Calculated properties

Crystal	System	Method	Remark	Result
aqueous reaction H2O + Zn(OH)(OZn(OH)(H2O)2)(H2O)2 → Zn(OH)2(H2O)2 + Zn(OH)2(H2O)2	undissociated solutes at 1 mol L⁻¹ in pure water, no explicit solvent molecules	PBE0-D3(BJ)/SMD//B3LYP-D4	checked against only a few measurements	reaction free energy at 25 °C 60.0 kJ/mol
conversion of HF and Si(OH)₃(CH₂CH₂SiH₃) to SiH₃(CH₂CH₃) and SiF(OH)₃ in an aqueous medium	undissociated solutes at 1 mol L⁻¹ in pure water, no explicit solvent molecules	ωB97M-V/C-PCM//B3LYP-D4	checked against only a few measurements	reaction free energy at 25 °C -146.5 kJ/mol
conversion of CH₃C(O)OOH and Si(OH)(GeH₃)₂(SiH₃) to CH₃COOH and Si(OH)(GeH₃)₂(OSiH₃) in an aqueous medium	undissociated solutes at 1 mol L⁻¹ in pure water, no explicit solvent molecules	r2SCAN-D4/SMD//B3LYP-D4	checked against only a few measurements	reaction free energy at 25 °C -499.3 kJ/mol
the aqueous reaction H2O2 + Ga(OH)2(SbH2)(H2O) → H2O + Ga(OH)2(OSbH2)(H2O)	undissociated molecules at 1 mol/L in pure water, no explicit solvent	r2SCAN-D4/SMD//B3LYP-D4	checked against only a few measurements	reaction free energy at 25 °C -337.3 kJ/mol
the aqueous reaction H2O + Si(GeH3)4 → Si(OH)(GeH3)3 + GeH4	undissociated molecules at 1 mol/L in pure water, no explicit solvent	PBE0-D3(BJ)/SMD//B3LYP-D4	checked against only a few measurements	reaction free energy at 25 °C -23.0 kJ/mol
aqueous-phase reaction of Zn(OH)(OZn(OH)(H₂O)₂)(H₂O)₂ with NH₂OH to give Zn(OH)(ONH₂)(H₂O)₂ and Zn(OH)₂(H₂O)₂	undissociated solutes at 1 mol L⁻¹ in pure water, no explicit solvent molecules	PBE0-D3(BJ)/SMD//B3LYP-D4	checked against only a few measurements	reaction free energy at 25 °C 51.4 kJ/mol
conversion of H₃PO₄ and SiH₂(OH)(OSiH₃) to P(O)(OH)₂(OSiH₂OH) and SiH₃(OH) in an aqueous medium	undissociated solutes at 1 mol L⁻¹ in pure water, no explicit solvent molecules	LC-ωPBE-D3(BJ)/SMD//B3LYP-D4	checked against only a few measurements	reaction free energy at 25 °C 9.8 kJ/mol
aqueous reaction Si(OH)3(C≡CH) + HF → C2H2 + SiF(OH)3	undissociated solutes at 1 mol L⁻¹ in pure water, no explicit solvent molecules	PBE0-D3(BJ)/SMD//B3LYP-D4	checked against only a few measurements; the continuum hydrates HF too weakly	reaction free energy at 25 °C -93.7 kJ/mol
conversion of HCl and GeCl₂(OH)(OGeH₃) to GeH₃(OH) and GeCl₃(OH) in an aqueous medium	undissociated solutes at 1 mol L⁻¹ in pure water, no explicit solvent molecules	ωB97M-V/C-PCM//B3LYP-D4	checked against only a few measurements	reaction free energy at 25 °C -14.3 kJ/mol
conversion of HF and SiH(SiH₃)(OSiH₃)₂ to SiF(SiH₃)(OSiH₃)₂ and H₂ in an aqueous medium	undissociated solutes at 1 mol L⁻¹ in pure water, no explicit solvent molecules	LC-ωPBE-D3(BJ)/SMD//B3LYP-D4	checked against only a few measurements; the continuum hydrates HF too weakly	reaction free energy at 25 °C -121.0 kJ/mol
conversion of CH₃C(O)OOH and Ge(OH)(GeH₃)(SiH₃)₂ to CH₃COOH and Ge(OH)(GeH₃)(SiH₃)(OSiH₃) in an aqueous medium	undissociated solutes at 1 mol L⁻¹ in pure water, no explicit solvent molecules	ωB97M-V/SMD//B3LYP-D4	checked against only a few measurements	reaction free energy at 25 °C -446.8 kJ/mol; reaction energy (electronic, no ZPE or thermal corrections) -452.0 kJ/mol
reaction Si(OH)₂(CH₃)(OSi(OH)₃) + HF → SiF(OH)₂(CH₃) + Si(OH)₄ in aqueous solution	undissociated solutes at 1 mol L⁻¹ in pure water, no explicit solvent molecules	LC-ωPBE-D3(BJ)/SMD//B3LYP-D4	checked against only a few measurements; the continuum hydrates HF too weakly	reaction free energy at 25 °C -32.6 kJ/mol